Calculated properties

Calculations on the reaction Hhfac → hfac* + H* (by O-H scission, opening one of the surface's Si-O bonds; Hhfac = hexafluoroacetylacetone (enol)) on SiOCH model surface of methylated a-SiO2 (2.8 Si-CH3/nm², 1.4 OH/nm²) (1.45 nm² cell) with rev-vdW-DF2//r²SCAN+rVV10 (remark: r2SCAN+rVV10 missed its lab check on barriers; one patch of a glass that a learned potential made; the slab may have a lower form) yield an activation barrier (from the adsorbed state) of 1.73 eV and a transition-state energy (relative to the separated reactants) of 0.99 eV.